{"formula": "KTaF6", "sg": "R-3", "xc": "HSE06 hybrid DFT", "remark": "doubtful", "me* [m₀]": 7.34}